DFT results

When Mo3Ta5 in P2/m is calculated with DFT (r2SCAN), the reflectance at 450 nm is 53 %, the reflectance at 550 nm is 55 %, the reflectance at 633 nm is 56 % and the reflectance at 650 nm is 56 %. When Ti4SbPN2 in P-6m2 is calculated with DFT (r2SCAN), the shear modulus G is 70.3 GPa, the Young's modulus is 186 GPa, the Poisson's ratio σ is 0.32, the density ρ is 5.81 g cm⁻³, the bulk modulus under hydrostatic loading is 177 GPa and the universal anisotropy index A^U is 1.5.